First-principles data

* Na2POF5 [Imm2]: PBEsol+D3(BJ) electron effective mass 0.61 m₀
* BiRbTe2 [R-3m]: DFT-LDA enthalpy of formation -0.60 eV/atom
* Al2Ga2As3Sb [Cmm2]: DFT-LDA B0 70 GPa
* Al3In4P6Sb [Cm], [001], [010] shear strain component = +4.5%: GW (G0W0 from PBEsol) calculated smallest valence-to-conduction band gap at the same k-point 1.611 eV
* NbZr2 [P6/mmm], on the lattice of HfZr2: HSE06 hybrid DFT DOS within ~0.2 eV of EF 0.972 states/eV per atom, Fermi velocity averaged over the Fermi surface 3.977 10⁵ m/s
* Ag2PdF6 [P-31m]: vdW-DF3-opt1 calculated smallest valence-to-conduction band gap at the same k-point 0.968 eV
* Al3Ru2 [I4/mmm]: r2SCAN meta-GGA product of resistivity and electron mean free path along the c direction 32.20 10⁻¹⁶ Ω m²
* AsSeCl [P3m1], (0001) plane strained biaxially by +3%, remaining dimensions unchanged: rVV10 elastic strain energy 13.97 meV atom⁻¹, direction-averaged in-plane stress σip (positive for tension) 2.840 GPa
* 3R-molybdenum ditelluride: evGW0@r²SCAN calculated VBM–CBM gap 1.12 eV; vs experiment: MoTe2 (P63/mmc): band gap = 1.04 eV (unstrained, layered flake in photodetector)
* GaBP2 [P-4m2]: DFT (PBEsol) cell volume per atom 15.5 Å3/atom
* VTi4ZrN6 [R3]: HISS calculated VBM–CBM gap 0.00 eV
* chalcopyrite copper aluminum ditelluride, (100) plane strained biaxially by +3%, remaining dimensions unchanged: MACE-MPA-0+D3(BJ) (machine-learned potential) elastic strain energy 17.51 meV atom⁻¹, direction-averaged in-plane stress σip (positive for tension) 3.219 GPa
* Sn2GeSi [R3m]: PET-OMAD-S (machine-learned potential) B0 53 GPa
* InTeS [Cmcm], under an applied pressure of 4.5 GPa: PET-OMAD-S (machine-learned potential) (remark: without LO-TO splitting) top zone-centre optical mode 256 cm-1
* Ag2SrO2 [I41/amd]: HSE06 hybrid DFT calculated VBM–CBM gap 2.72 eV
* CsK2BiF6 [R3], at 1.5 GPa: r2SCAN meta-GGA (remark: doubtful: two programs disagree under PBEsol) cell parameter along the c axis 15.60 Å
* Ta2Hf [P-6m2], at the lattice parameters of HfZr2: HSE06 hybrid DFT DOS within ~0.2 eV of EF 0.864 states/eV per atom, Fermi velocity averaged over the Fermi surface 4.338 10⁵ m/s
* KHTe [P21/m]: r2SCAN meta-GGA minimum optical phonon frequency ω_min at the Γ point (imaginary modes negative) 29.40 cm-1
* ReCr5 [P2/m]: DFT-LDA (remark: doubtful: the run may have ended in a false, metastable or unconverged electronic or spin state) DOS within ~0.4 eV of EF 1.117 states/eV per atom, maximum local spin moment 0.001 μB
* NiMo [P4/nmm]: AM05 enthalpy of formation 0.07 eV/atom
* NaBaBi [P4/nmm]: DFT (PBEsol) B0 25 GPa
* W4NbTa3 [P4/mmm]: r2SCAN meta-GGA room-temperature resistivity 7.2 uOhm cm
* Sn2Zn3SiP6 [C2]: HSE06 hybrid DFT calculated VBM–CBM gap 1.46 eV
* Ba2STe [P4/mmm]: WC calculated VBM–CBM gap 1.67 eV